Computed values

Q: What does DD-r2SCAN give for the Al–Al complex (Al$_{\mathrm{Si}}$–Al$_{\mathrm{Si}}$) in sinoite (disilicon dinitride oxide) (in its lowest form at each charge) (remark: not checked against measurements)?
A: The transition level above valence band (+1/0) is 0.89 eV, the pressure coefficient of the transition level's height above the valence band (+1/0) is 13 meV/GPa and the pressure coefficient of the transition level's depth below the conduction band (+1/0) is 50 meV/GPa.

Task: estimate the rev-vdW-DF2 result for the surface reaction AlCl2(ads) + NiCl2(ads) → AlCl3(ads) + NiCl(ads) on Al-terminated Ni2Al3(10-11) (remark: this method missed its lab check; the path may rise further; only an estimate, as no saddle converged).
Answer: activation barrier from the separately adsorbed reactants 0.50 eV

Q: What does PBE0-D3(BJ)//ωB97X-D3(BJ) give for the gas-phase protolysis MoH2Cp2 + HBr → MoHCp2Br + H2 (remark: the same calculation in ωB97M-V missed its lab check on transition metals' reaction enthalpies)?
A: The reaction enthalpy at 298 K is -65.1 kJ/mol.

Task: estimate the DD-PBE0 on HSE06 geometries result for the Y–Hf complex (Y$_{\mathrm{Al}}$–Hf$_{\mathrm{Al}}$) in aluminum nitride (charge 0, spin 1/2, about C1 symmetry, nucleus: Al with 4 N at 1.85 to 1.92 Å, 3.07 Å from the atom with the most spin).
Answer: quadrupole coupling eQVzz/h of ²⁷Al 3.79 MHz and net spin on the atom (in its Voronoi cell) 0.100 electrons